tetragonal Fe1 Ni1 Ta4 (space group P4/mcc) / r2SCAN / site moments (Ta) -0.09 μB / site moments (Fe) 1.56 μB / site moments (Ni) -0.09 μB
rhombohedral Cr1 Mn4 Se8 (space group R-3m) / r2SCAN / site moments (Cr) 3.23 μB
orthorhombic O4 Pd1 Rh1 (space group Fdd2) / r2SCAN / site moments (Rh) 0.43 μB
monoclinic K2 Rb3 S6 U1 (space group C2/m) / r2SCAN+rVV10 / site moments (U) -0.19 μB
orthorhombic Br5 Li1 Pu1 Rb2 (space group Cmc21) / r2SCAN+rVV10 / site moments (Pu) 5.45 μB
tetragonal Fe1 Mg3 Y4 (space group P4/mmm) / r2SCAN / site moments (Fe) 2.98 μB
trigonal Ag1 Cl6 Li1 Pu1 (space group P-31c) / r2SCAN+rVV10 / site moments (Ag) -0.03 μB / site moments (Pu) 3.90 μB
V6MoCr5 (space group Cmmm) / r2SCAN / site moments (Mo) 0.40 μB
triclinic Cl8 Li2 Na1 Pu1 (space group P-1) / r2SCAN+U / site moments (Pu) 3.34 μB
monoclinic As4 Cr3 Mn1 (space group P2/m) / r2SCAN / site moments (Mn) 3.78 μB
triclinic C12H20CuN12Na2O18 (space group P-1) / r2SCAN+rVV10 / site moments (Cu) 0.68 μB
Sr2ScIrO6 (space group C2/m) / r2SCAN / site moments (Ir) 0.83 μB